* Al2NP in Pmc2_1: r2SCAN longest Al bond length in the first coordination shell 1.980 angstrom